[B2GP-PLYP-D3(BJ)//ωB97X-D3(BJ)] gas-phase dissociative ionization e⁻ + SnH2(vinyl) → SnH(vinyl) + H⁺ + 2 e⁻ (remark: not checked against measurements): 0 K thermochemical threshold energy = 15.38 eV
[PBE0-D3(BJ)//ωB97X-D3(BJ)] the gas-phase dissociative electron attachment e⁻ + W(NtBu) → W + NtBu⁻ (remark: not checked against measurements; a ground state's spin is unsure): 0 K thermochemical threshold energy = 4.77 eV
[B2GP-PLYP-D3(BJ)//ωB97X-D3(BJ)] the gas-phase ion-pair formation e⁻ + WH2Cl → WH2⁺ (rearranged) + Cl⁻ + e⁻ (remark: not checked against measurements): 0 K thermochemical threshold energy = 9.28 eV
[r2SCAN-D4//ωB97X-D3(BJ)] gas-phase dissociative ionization e⁻ + SnCl3(SMe) → SnCl2(SMe) + Cl⁺ + 2 e⁻ (remark: not checked against measurements): 0 K thermochemical threshold energy = 16.50 eV
[B2GP-PLYP-D3(BJ)//ωB97X-D3(BJ)] the gas-phase dissociative ionization e⁻ + MeN=CH2 → CH2NCH2⁺ + H + 2 e⁻, parent molecule: N-methylmethanimine (remark: this method's mean absolute error is over its lab check's limit): 0 K thermochemical threshold energy = 10.47 eV
[B2GP-PLYP-D3(BJ)//ωB97X-D3(BJ)] gas-phase ion-pair formation e⁻ + Mo(EtCp)H2 → MoH2⁺ (rearranged) + EtCp⁻ + e⁻ (remark: not checked against measurements): 0 K thermochemical threshold energy = 8.90 eV
[r2SCAN-D4//ωB97X-D3(BJ)] gas-phase ion-pair formation e⁻ + SiMeI → SiMe⁺ + I⁻ + e⁻ (remark: not checked against measurements): 0 K thermochemical threshold energy = 7.25 eV
[r2SCAN-D4//ωB97X-D3(BJ)] gas-phase dissociative electron attachment e⁻ + TeMeCl → TeMe + Cl⁻ (remark: not checked against measurements): 0 K thermochemical threshold energy = -0.94 eV
[r2SCAN-D4//ωB97X-D3(BJ)] the gas-phase dissociative electron attachment e⁻ + RuHF3 → RuHF2⁻ + F (remark: not checked against measurements; a ground state's spin is unsure): 0 K thermochemical threshold energy = 1.48 eV
[PBE0-D3(BJ)//ωB97X-D3(BJ)] gas-phase dissociative ionization e⁻ + ZnH(OiPr) → Zn(OiPr) + H⁺ + 2 e⁻ (remark: not checked against measurements): 0 K thermochemical threshold energy = 16.92 eV
[ωB97M-V//ωB97X-D3(BJ)] gas-phase dissociative ionization e⁻ + AlH(OEt) → AlH + OEt⁺ (rearranged) + 2 e⁻ (remark: not checked against measurements): 0 K thermochemical threshold energy = 9.49 eV
[ωB97M-V//ωB97X-D3(BJ)] gas-phase ion-pair formation e⁻ + BH3(OMe2) → BH2(OMe2)⁺ + H⁻ + e⁻ (remark: not checked against measurements): 0 K thermochemical threshold energy = 8.53 eV
[B2GP-PLYP-D3(BJ)//ωB97X-D3(BJ)] gas-phase ion-pair formation e⁻ + BCl3(NHMe2) → BCl2(NHMe2)⁺ + Cl⁻ + e⁻ (remark: not checked against measurements): 0 K thermochemical threshold energy = 6.57 eV
[B2GP-PLYP-D3(BJ)//ωB97X-D3(BJ)] loss of Cl⁻ from ScCl₂ on gas-phase electron attachment to leave neutral ScCl (remark: not checked against measurements; a ground state's spin is unsure): 0 K thermochemical threshold energy = 1.45 eV
[ωB97M-V//ωB97X-D3(BJ)] gas-phase ion-pair formation e⁻ + Ta(NtBu)(NEtMe) → Ta(NEtMe)⁻ + NtBu⁺ (rearranged) + e⁻ (remark: not checked against measurements): 0 K thermochemical threshold energy = 11.63 eV
[PBE0-D3(BJ)//ωB97X-D3(BJ)] gas-phase dissociative electron attachment e⁻ + Fe(CO)3(NMe3) → Fe(CO)2(NMe3)⁻ + CO (remark: not checked against measurements; the double hybrid and the other functionals disagree; a ground state's spin is unsure): 0 K thermochemical threshold energy = 1.40 eV
[r2SCAN-D4//ωB97X-D3(BJ)] the gas-phase dissociative ionization e⁻ + MgCp(SH) → Mg(SH) + Cp⁺ + 2 e⁻ (remark: not checked against measurements): 0 K thermochemical threshold energy = 11.63 eV
[r2SCAN-D4//ωB97X-D3(BJ)] the gas-phase dissociative electron attachment e⁻ + chd → C6H7 (SMILES [CH]1C=CC=CC1) + H⁻, parent molecule: 1,3-cyclohexadiene (remark: not checked against measurements): 0 K thermochemical threshold energy = 2.18 eV
[CCSD(T)//ωB97X-D3(BJ)] gas-phase negative ion formation via e⁻ + CH₃ → CH₂⁻ + H (remark: not checked against measurements): 0 K thermochemical threshold energy = 4.07 eV
[PBE0-D3(BJ)//ωB97X-D3(BJ)] gas-phase electron-impact dissociative ionization NbF₂Cl₃ + e⁻ → Cl⁺ + NbF₂Cl₂ + 2e⁻ (remark: not checked against measurements): 0 K thermochemical threshold energy = 16.18 eV
[r2SCAN-D4//ωB97X-D3(BJ)] gas-phase electron-impact dissociative ionization e + CF₃CO → CF₃⁺ + CO + 2e, parent molecule: trifluoroacetyl radical (remark: not checked against measurements): 0 K thermochemical threshold energy = 9.56 eV
[ωB97M-V//ωB97X-D3(BJ)] gas-phase dissociative electron attachment e⁻ + TiCl4(PMe3) → TiCl4⁻ + PMe3 (remark: not checked against measurements; far from the other functionals): 0 K thermochemical threshold energy = -2.28 eV
[ωB97M-V//ωB97X-D3(BJ)] gas-phase dissociative electron attachment e⁻ + GeMe3(NEt2) → GeMe2(NEt2) + CH3⁻ (remark: not checked against measurements): 0 K thermochemical threshold energy = 3.23 eV
[CCSD(T)//ωB97X-D3(BJ)] gas-phase dissociative electron attachment e⁻ + InMe2(AsH3) → InMe(AsH3) + CH3⁻ (remark: not checked against measurements): 0 K thermochemical threshold energy = 1.04 eV